Simulation summary

HSE06 on r2SCAN geometries gives an In atom (bonded to 6 O; 3.93 Å from the defect) at an O vacancy holding one H (charge +1; as H on metal; the missing O was bonded to 3 In; nearest metals In at 2.1 Å, In at 2.3 Å, In at 2.5 Å, In at 3.1 Å and In at 3.2 Å) in amorphous indium zinc oxide with an atomic In:Zn ratio of 5:1 (remark: such values missed their lab check, which had only other elements; a learned potential made the glass) a quadrupole coupling C_Q of ¹¹⁵In of 100 MHz. HSE06 on r2SCAN geometries predicts that an In atom (bonded to 5 O; 3.71 Å from the defect) at an O vacancy holding one H (charge -1; as H on metal; the missing O was bonded to 2 In and 1 Zn; nearest metals Ga at 1.1 Å, Zn at 1.8 Å, Zn at 2.0 Å, In at 3.3 Å and Zn at 3.4 Å) in amorphous oxide with a metal composition of In:Ga:Zn = 3:1:1 (remark: such values missed their lab check, which had only other elements; a learned potential made the glass; it may ionize in a larger cell; metals trap two of the electrons, and in HSE06 such forms are almost never as stable as charge +1) has a quadrupole coupling C_Q of ¹¹⁵In of -360 MHz. HSE06 on r2SCAN geometries gives an In atom (bonded to 6 O; 3.59 Å from the defect) at interstitial H (charge -1; as H on metal; nearest metals Ga at 1.6 Å, Ga at 2.3 Å, In at 2.5 Å, Ga at 3.0 Å and Ga at 3.2 Å) in amorphous InGaZnO4 (cooled at 270 K/ps) (remark: such values missed their lab check, which had only other elements; a learned potential made the glass; usually not the lowest form at this charge) a quadrupole coupling C_Q of ¹¹⁵In of -45 MHz. LAK on r2SCAN geometries gives an In atom (bonded to 6 O; 2.62 Å from the defect) at an O vacancy holding two H (charge +2; as one H on metal and a hydroxyl; the missing O was bonded to 4 In; nearest metals In at 2.1 Å, In at 2.2 Å, In at 2.3 Å, In at 2.6 Å and In at 3.6 Å) in amorphous indium gallium oxide with an atomic In:Ga ratio of 2:1 (remark: such values missed their lab check, which had only other elements; a learned potential made the glass) a quadrupole coupling C_Q of ¹¹⁵In of 223 MHz. LAK on r2SCAN geometries predicts that an In atom (bonded to 5 O at 2.03 to 2.21 Å) in amorphous oxide with a metal composition of In:Ga:Zn = 2:2:1 (defect-free, quenched sample 6) (remark: such values missed their lab check, which had only other elements; a learned potential made the glass) has a quadrupole coupling C_Q of ¹¹⁵In of 330 MHz. HSE06 on r2SCAN geometries gives an In atom (bonded to 6 O at 2.10 to 2.35 Å) (the lower in coupling of 2 such) in amorphous In-Ga-Zn oxide (In:Ga:Zn = 5:1:6) (defect-free, quenched sample 2) (remark: such values missed their lab check, which had only other elements; a learned potential made the glass) a quadrupole coupling C_Q of ¹¹⁵In of 201 MHz. r2SCAN predicts that an In atom (bonded to 4 O; to 5 O without the defect; 2.45 Å from the defect) at an O vacancy holding one H (charge +1; as H on metal; the missing O was bonded to 2 In and 2 Zn; nearest metals Zn at 1.8 Å, Zn at 2.3 Å, In at 2.5 Å, In at 2.6 Å and Zn at 2.8 Å) in amorphous indium zinc oxide with an atomic In:Zn ratio of 1:3 (remark: such values missed their lab check, which had only other elements; a learned potential made the glass) has a quadrupole coupling C_Q of ¹¹⁵In of -152 MHz and a field-gradient asymmetry η of 0.48. r2SCAN with semicore states predicts that an In atom (bonded to 6 O at 2.07 to 2.28 Å) (the lower in coupling of 2 such) in glassy In2O3 (defect-free, quenched sample 2) (remark: such values missed their lab check, which had only other elements; a learned potential made the glass) has a quadrupole coupling C_Q of ¹¹⁵In of -113 MHz. LAK on r2SCAN geometries gives an In atom (bonded to 6 O; 2.90 Å from the defect) at interstitial H (charge +1; as a hydroxyl; nearest metals Zn at 2.2 Å, Ga at 2.5 Å, In at 2.6 Å, In at 2.9 Å and In at 2.9 Å) in amorphous oxide with a metal composition of In:Ga:Zn = 3:1:2 (remark: such values missed their lab check, which had only other elements; a learned potential made the glass) a quadrupole coupling C_Q of ¹¹⁵In of -279 MHz. LAK on r2SCAN geometries gives an In atom (bonded to 6 O; 2.51 Å from the defect) at interstitial H (charge +1; as a hydroxyl; nearest metals Zn at 2.2 Å, In at 2.5 Å, In at 2.6 Å, In at 2.7 Å and In at 2.9 Å) in amorphous oxide with a metal composition of In:Ga:Zn = 10:1:1 (remark: such values missed their lab check, which had only other elements; a learned potential made the glass) a quadrupole coupling C_Q of ¹¹⁵In of 68 MHz. HSE06 on r2SCAN geometries predicts that an In atom (bonded to 6 O; 3.21 Å from the defect) at interstitial H (charge -1; as H on metal; nearest metals Zn at 1.7 Å, In at 2.0 Å, Zn at 2.4 Å, Ga at 3.2 Å and In at 3.2 Å) in amorphous oxide with a metal composition of In:Ga:Zn = 4:2:3 (remark: such values missed their lab check, which had only other elements; a learned potential made the glass; usually not the lowest form at this charge) has a quadrupole coupling C_Q of ¹¹⁵In of -163 MHz. HSE06 on r2SCAN geometries gives an In atom (bonded to 5 O; 2.65 Å from the defect) at an O vacancy holding two H (charge +2; as one H on metal and a hydroxyl; the missing O was bonded to 3 In and 1 Ga; nearest metals Ga at 1.8 Å, In at 2.3 Å, In at 2.5 Å, In at 2.5 Å and Ga at 3.6 Å) in amorphous oxide with a metal composition of In:Ga:Zn = 2:1:2 (remark: such values missed their lab check, which had only other elements; a learned potential made the glass) a quadrupole coupling C_Q of ¹¹⁵In of 315 MHz. HSE06 on r2SCAN geometries gives an In atom (bonded to 6 O at 2.12 to 2.51 Å) in amorphous oxide with a metal composition of In:Ga:Zn = 1:1:4 (defect-free, quenched sample 2) (remark: such values missed their lab check, which had only other elements; a learned potential made the glass) a quadrupole coupling C_Q of ¹¹⁵In of 269 MHz. r2SCAN predicts that an In atom (bonded to 5 O; 3.07 Å from the defect) at an O vacancy holding one H (charge +1; as H on metal; the missing O was bonded to 3 In and 1 Ga; nearest metals In at 2.2 Å, In at 2.2 Å, In at 2.3 Å, Ga at 2.4 Å and In at 3.1 Å) in amorphous oxide with a metal composition of In:Ga:Zn = 4:1:1 (remark: such values missed their lab check, which had only other elements; a learned potential made the glass) has a quadrupole coupling C_Q of ¹¹⁵In of -79 MHz and a field-gradient asymmetry η of 0.26. HSE06 on r2SCAN geometries predicts that an In atom (neighbours O at 2.02, 2.08, 2.16 and 2.18 Å; H at 1.85 Å; nearest metal In at 3.17 Å; 1.85 Å from the defect) at an O vacancy holding one H (charge -1; as H on metal; the missing O was bonded to 3 In; nearest metals In at 1.5 Å, In at 2.1 Å, In at 2.4 Å, Zn at 2.4 Å and In at 3.6 Å) in amorphous indium zinc oxide with an atomic In:Zn ratio of 2:1 (remark: such values missed their lab check, which had only other elements; a learned potential made the glass; it may ionize in a larger cell; metals trap two of the electrons, and in HSE06 such forms are almost never as stable as charge +1; includes a lasting rearrangement of the glass) has a quadrupole coupling C_Q of ¹¹⁵In of 236 MHz and a field-gradient asymmetry η of 0.69. r2SCAN predicts that an In atom (bonded to 5 O; to 6 O without the defect; 2.22 Å from the defect) at an O vacancy (charge 0; the missing O was bonded to 2 In, 1 Ga and 1 Zn; nearest metals In at 1.9 Å, In at 2.2 Å, Ga at 2.4 Å, Zn at 3.0 Å and Zn at 3.4 Å) in amorphous oxide with a metal composition of In:Ga:Zn = 2:1:3 (remark: such values missed their lab check, which had only other elements; a learned potential made the glass; includes a lasting rearrangement of the glass) has a quadrupole coupling C_Q of ¹¹⁵In of 234 MHz and a field-gradient asymmetry η of 0.85.